First-principles data

crystal & space group & system & theory & DOS near E$_F$ (about ±0.2 eV) [states/eV per atom] & spin polarization P close to the Fermi level [%] & largest atomic spin magnetic moment [μ_B] & strain energy [meV per atom] & shear stress [GPa] & expt. \\
\hline
O$_3$RuSr & Imma & +1.5% shear strain between [010] and [100] & DFT (PBEsol) & 0.494 & -20.71 & 0.950 & 0.066 & 0.155 & unstrained O3RuSr (perovskite, Pnma): ordered moment 1.4 μB (for Ru, neutron diffraction) \\